crystal	system	method	remark	result
gaseous Ta(OMe)3	name: trimethoxotantalum	ωB97M-V//ωB97X-D3(BJ)	not checked against measurements; the ion is at best metastable	adiabatic electron affinity -0.43 eV
gaseous Al(nBu)Cl2	name: butyldichloroaluminium	ωB97M-V//ωB97X-D3(BJ)	not checked against measurements	adiabatic electron affinity 0.67 eV; vertical photodetachment energy of the anion 1.79 eV
gaseous 1,3,5-C6H3F3	name: 1,3,5-trifluorobenzene	PBE0-D3(BJ)//ωB97X-D3(BJ)	this method's mean absolute error is over its lab check's limit; the ion is at best metastable	adiabatic electron affinity -0.52 eV
gaseous SiPhF3	name: trifluoro(phenyl)silane	B2GP-PLYP-D3(BJ)//ωB97X-D3(BJ)	not checked against measurements; the ion is at best metastable; a dipole-bound anion wouldn't show in this basis	adiabatic electron affinity -0.15 eV
gaseous CF3CHF	name: 1,2,2,2-tetrafluoroethyl radical	PBE0-D3(BJ)//ωB97X-D3(BJ)	this method's mean absolute error is over its lab check's limit	adiabatic electron affinity 1.28 eV
gaseous BH(OH2)	name: aquahydridoboron	B2GP-PLYP-D3(BJ)//ωB97X-D3(BJ)	not checked against measurements; a structure keeps a stray imaginary mode; the neutral has a lower form; more diffuse functions might bind the anion more	AEA (anion consists of loosely bound fragments) 3.76 eV
gaseous BH(iPr)	name: hydrido(isopropyl)boron	ωB97M-V//ωB97X-D3(BJ)	not checked against measurements; a ground state's spin is unsure	adiabatic electron affinity 0.22 eV
gaseous Ru(OH)	name: hydroxoruthenium	ωB97M-V//ωB97X-D3(BJ)	not checked against measurements; unsure, as CCSD(T) disagrees; a ground state's spin is unsure	adiabatic electron affinity 0.84 eV
gaseous Se(NCO)	name: (isocyanato)selenium	ωB97M-V//ωB97X-D3(BJ)	not checked against measurements	adiabatic electron affinity 2.55 eV
gaseous Cu(acac)(CNMe)	name: (acetylacetonato)(methyl isocyanide)copper	B2GP-PLYP-D3(BJ)//ωB97X-D3(BJ)	not checked against measurements; the ion is at best metastable; a dipole-bound anion wouldn't show in this basis	adiabatic electron affinity -0.16 eV
gaseous GeCl3(py)	name: trichloro(pyridine)germanium	ωB97M-V//ωB97X-D3(BJ)	not checked against measurements	AEA (anion consists of loosely bound fragments) 3.63 eV
gaseous Cr(O)Me2	name: dimethyloxochromium	ωB97M-V//ωB97X-D3(BJ)	not checked against measurements	adiabatic electron affinity 1.69 eV
gaseous BBr(SH)	name: bromo(sulfanyl)boron	ωB97M-V//ωB97X-D3(BJ)	not checked against measurements	adiabatic electron affinity 1.33 eV
gaseous TeHF	name: fluorohydridotellurium	r²SCAN-D4//ωB97X-D3(BJ)	this method's mean absolute error is over its lab check's limit	adiabatic electron affinity 1.33 eV
gaseous CH2=CHCN	name: acrylonitrile	B2GP-PLYP-D3(BJ)//ωB97X-D3(BJ)	more diffuse functions might bind the anion more; the ion is at best metastable; a dipole-bound anion wouldn't show in this basis	adiabatic electron affinity -0.08 eV
gaseous PhCOOH	name: benzoic acid	PBE0-D3(BJ)//ωB97X-D3(BJ)	this method's mean absolute error is over its lab check's limit	adiabatic electron affinity 0.27 eV
gaseous SiMe2(StBu)	name: (tert-butanethiolato)dimethylsilicon	ωB97M-V//ωB97X-D3(BJ)	not checked against measurements	adiabatic electron affinity 1.49 eV
gaseous InH3(PMe3)	name: trihydrido(trimethylphosphine)indium	B2GP-PLYP-D3(BJ)//ωB97X-D3(BJ)	not checked against measurements; the ion is at best metastable; a dipole-bound anion wouldn't show in this basis	AEA (anion consists of loosely bound fragments) -0.21 eV
gaseous Re(OH)4	name: tetrahydroxorhenium	B2GP-PLYP-D3(BJ)//ωB97X-D3(BJ)	not checked against measurements; a ground state's spin is unsure	adiabatic electron affinity 1.58 eV; vertical photodetachment energy of the anion 2.03 eV
gaseous Y(OH)3	name: trihydroxoyttrium	PBE0-D3(BJ)//ωB97X-D3(BJ)	not checked against measurements; a structure keeps a stray imaginary mode	adiabatic electron affinity 0.39 eV; vertical photodetachment energy of the anion 0.56 eV
gaseous Y(MeCp)3	name: tris(methylcyclopentadienyl)yttrium	PBE0-D3(BJ)//ωB97X-D3(BJ)	not checked against measurements; more diffuse functions might bind the anion more	adiabatic electron affinity 0.28 eV; vertical photodetachment energy of the anion 0.29 eV
gaseous Zn(NEtMe)2	name: bis(ethylmethylamido)zinc	B2GP-PLYP-D3(BJ)//ωB97X-D3(BJ)	not checked against measurements; the ion is at best metastable	adiabatic electron affinity -0.16 eV; vertical photodetachment energy of the anion 1.01 eV